With LAK on r²SCAN geometries, we obtain for an H atom (neighbours In at 2.20 Å (which has 6 O); nearest O at 2.30 and 2.39 Å) with the most spin in its sphere at interstitial H (charge 0; as H on metal; nearest metals In at 2.2 Å, In at 2.6 Å, Ga at 2.6 Å, In at 2.7 Å and In at 3.0 Å) in amorphous In-Ga-Zn oxide (In:Ga:Zn = 4:1:1) (remark: a learned potential made the glass; the structure isn't a minimum in HSE06; this form is never the stable one in HSE06) an isotropic ¹H HFCC of 1127 MHz, a principal ¹H hyperfine coupling constant of least magnitude of 1126 MHz, a second-strongest principal hyperfine coupling to the hydrogen-1 nucleus of 1127 MHz and a ¹H hyperfine interaction along the principal axis of strongest coupling of 1129 MHz. With LAK on r²SCAN geometries, we obtain for an H atom (neighbours Ga at 1.65 Å (which has 3 O), Ga at 1.97 Å (4 O); nearest O at 2.53 and 2.53 Å) at an O vacancy holding one H (charge 0; as H on metal; the missing O was bonded to 2 Ga and 1 Zn; nearest metals Ga at 1.8 Å, Zn at 2.0 Å, Ga at 2.2 Å, Ga at 2.6 Å and Ga at 2.8 Å) in non-crystalline Ga-Zn oxide of metal composition Ga:Zn = 5:1 (remark: not checked against measurements; a learned potential made the glass; this form is never the stable one in HSE06) an isotropic ¹H HFCC of 110 MHz, a principal ¹H hyperfine coupling constant of least magnitude of 105 MHz, a second-strongest principal hyperfine coupling to the hydrogen-1 nucleus of 108 MHz and a ¹H hyperfine interaction along the principal axis of strongest coupling of 117 MHz. With HSE06 on r²SCAN geometries, we obtain for an H atom (neighbours Ga at 1.71 Å (which has 3 O), Ga at 1.72 Å (4 O); nearest O at 2.50 and 2.54 Å) at an O vacancy holding one H (charge 0; as H on metal; the missing O was bonded to 3 Ga; nearest metals Ga at 1.7 Å, Ga at 1.9 Å, Ga at 2.2 Å, Zn at 3.1 Å and Ga at 3.1 Å) in amorphous Ga-Zn oxide (Ga:Zn = 2:1) (remark: not checked against measurements; a learned potential made the glass; this form is never the stable one in HSE06) an isotropic ¹H HFCC of 138 MHz, a principal ¹H hyperfine coupling constant of least magnitude of 128 MHz, a second-strongest principal hyperfine coupling to the hydrogen-1 nucleus of 129 MHz and a ¹H hyperfine interaction along the principal axis of strongest coupling of 158 MHz. With HSE06 on r²SCAN geometries, we obtain for an H atom (neighbours Zn at 1.69 Å (which has 4 O), Zn at 1.73 Å (3 O); nearest O at 2.31 and 2.50 Å) at interstitial H (charge 0; as H on metal; nearest metals Zn at 1.7 Å, Zn at 1.7 Å, Zn at 2.4 Å, Zn at 2.7 Å and Zn at 2.8 Å) in non-crystalline In-Zn oxide of metal composition In:Zn = 1:5 (remark: a learned potential made the glass; this form is never the stable one in HSE06) an isotropic ¹H HFCC of 693 MHz, a principal ¹H hyperfine coupling constant of least magnitude of 692 MHz, a second-strongest principal hyperfine coupling to the hydrogen-1 nucleus of 693 MHz and a ¹H hyperfine interaction along the principal axis of strongest coupling of 695 MHz. Calculations on an H atom (neighbours Ga at 1.63 Å (which has 3 O), Zn at 1.77 Å (3 O); nearest O at 2.70 and 2.71 Å) at an O vacancy holding one H (charge 0; as H on metal; the missing O was bonded to 2 Ga and 1 Zn; nearest metals Zn at 1.8 Å, Ga at 1.9 Å, Ga at 1.9 Å, Zn at 3.2 Å and In at 3.3 Å) in amorphous-phase InGaZnO4 with HSE06 on r²SCAN geometries (remark: not checked against measurements; a learned potential made the glass; it may ionize in a larger cell; this form is never the stable one in HSE06) yield an isotropic ¹H HFCC of 89 MHz, a principal ¹H hyperfine coupling constant of least magnitude of 84.0 MHz, a second-strongest principal hyperfine coupling to the hydrogen-1 nucleus of 87.0 MHz and a ¹H hyperfine interaction along the principal axis of strongest coupling of 95.0 MHz. With HSE06 on r²SCAN geometries, we obtain for an H atom (neighbours Zn at 1.66 Å (which has 4 O), Ga at 1.92 Å (4 O); nearest O at 2.10 and 2.51 Å) with the most spin in its sphere at interstitial H (charge 0; as H on metal; nearest metals Zn at 1.7 Å, Ga at 1.9 Å, In at 2.9 Å, Ga at 3.1 Å and In at 3.1 Å) in non-crystalline In–Ga–Zn oxide with [In]:[Ga]:[Zn] = 2:2:1 (remark: a learned potential made the glass; the structure isn't a minimum in HSE06; this form is never the stable one in HSE06) an isotropic ¹H HFCC of 758 MHz, a principal ¹H hyperfine coupling constant of least magnitude of 754 MHz, a second-strongest principal hyperfine coupling to the hydrogen-1 nucleus of 757 MHz and a ¹H hyperfine interaction along the principal axis of strongest coupling of 763 MHz. With DFT (r2SCAN), we obtain for an H atom (neighbours Ga at 1.59 Å (which has 3 O), Ga at 1.92 Å (5 O); nearest O at 2.46 and 2.57 Å) at an O vacancy holding one H (charge 0; as H on metal; the missing O was bonded to 1 In and 3 Ga; nearest metals Ga at 1.8 Å, Ga at 2.0 Å, Ga at 2.4 Å, In at 2.5 Å and Ga at 3.3 Å) in non-crystalline In–Ga–Zn oxide with [In]:[Ga]:[Zn] = 1:4:1 (remark: not checked against measurements; a learned potential made the glass; this form is never the stable one in HSE06) an isotropic ¹H HFCC of 1 MHz, a principal ¹H hyperfine coupling constant of least magnitude of 0.1 MHz, a second-strongest principal hyperfine coupling to the hydrogen-1 nucleus of 0.4 MHz and a ¹H hyperfine interaction along the principal axis of strongest coupling of 2.5 MHz. With LAK on r²SCAN geometries, we obtain for an H atom (neighbours Zn at 1.71 Å (which has 3 O), Zn at 1.78 Å (4 O), Zn at 2.05 Å (4 O); nearest O at 2.52 and 2.60 Å) at interstitial H (charge 0; as H on metal; nearest metals Zn at 1.7 Å, Zn at 1.8 Å, Zn at 2.1 Å, Zn at 3.5 Å and Ga at 3.5 Å) in non-crystalline In–Ga–Zn oxide with [In]:[Ga]:[Zn] = 2:1:3 (remark: a learned potential made the glass; the structure isn't a minimum in HSE06; this form is never the stable one in HSE06) an isotropic ¹H HFCC of 397 MHz, a principal ¹H hyperfine coupling constant of least magnitude of 395 MHz, a second-strongest principal hyperfine coupling to the hydrogen-1 nucleus of 397 MHz and a ¹H hyperfine interaction along the principal axis of strongest coupling of 398 MHz. With DFT (r2SCAN), we obtain for an H atom (nearest O at 0.972 and 2.65 Å; its O has Zn at 2.05 Å (which has 4 O), In at 2.30 Å (5 O), In at 2.33 Å (5 O)) at an O vacancy holding two H (charge +1; as one H on metal and a hydroxyl; the missing O was bonded to 2 In and 1 Ga; nearest metals Ga at 1.9 Å, In at 2.4 Å, In at 2.5 Å, Zn at 3.2 Å and Zn at 3.7 Å) in non-crystalline In–Ga–Zn oxide with [In]:[Ga]:[Zn] = 5:1:6 (remark: not checked against measurements; a learned potential made the glass; this form is never the stable one in HSE06) an isotropic ¹H HFCC of -16.1 MHz, a principal ¹H hyperfine coupling constant of least magnitude of 8.5 MHz, a second-strongest principal hyperfine coupling to the hydrogen-1 nucleus of -25.3 MHz and a ¹H hyperfine interaction along the principal axis of strongest coupling of -31.4 MHz. With HSE06 on r²SCAN geometries, we obtain for an H atom (neighbours In at 2.01 Å (which has 5 O), In at 2.18 Å (5 O); nearest O at 1.86 and 2.15 Å) with the most spin in its sphere at interstitial H (charge 0; as H on metal; nearest metals In at 2.0 Å, In at 2.2 Å, Ga at 2.3 Å, In at 2.5 Å and In at 3.3 Å) in non-crystalline In–Ga–Zn oxide with [In]:[Ga]:[Zn] = 4:2:3 (remark: a learned potential made the glass; this form is never the stable one in HSE06) an isotropic ¹H HFCC of 954 MHz, a principal ¹H hyperfine coupling constant of least magnitude of 950 MHz, a second-strongest principal hyperfine coupling to the hydrogen-1 nucleus of 952 MHz and a ¹H hyperfine interaction along the principal axis of strongest coupling of 960 MHz. Calculations on an H atom (neighbours Zn at 1.60 Å (which has 4 O); nearest O at 2.30 and 2.45 Å) at interstitial H (charge 0; as H on metal; nearest metals Zn at 1.6 Å, Ga at 2.6 Å, Zn at 3.2 Å, Ga at 3.4 Å and In at 3.4 Å) in non-crystalline In–Ga–Zn oxide with [In]:[Ga]:[Zn] = 1:2:1 with DFT (r2SCAN) (remark: a learned potential made the glass; the structure isn't a minimum in HSE06; this form is never the stable one in HSE06) yield an isotropic ¹H HFCC of 770 MHz, a principal ¹H hyperfine coupling constant of least magnitude of 767 MHz, a second-strongest principal hyperfine coupling to the hydrogen-1 nucleus of 770 MHz and a ¹H hyperfine interaction along the principal axis of strongest coupling of 772 MHz. Calculations on an H that isn't a hydroxyl's at an O vacancy holding one H (charge 0; with one electron trapped on metals) in non-crystalline Ga-Zn oxide of metal composition Ga:Zn = 1:5 with DFT (r2SCAN) (remark: not checked against measurements; a learned potential made the glass; such forms are almost never the stable ones; some sites may ionize in a larger cell; some sites aren't minima in HSE06) yield a ⟨a_iso(¹H)⟩ over 11 sites of 57 MHz, an A_iso(¹H) (min. of 11 sites) of 6 MHz, a highest isotropic hyperfine constant a_iso of ¹H across 11 sites of 219 MHz and a standard deviation (1σ) of the ¹H isotropic hyperfine coupling constant over 11 sites of 61 MHz.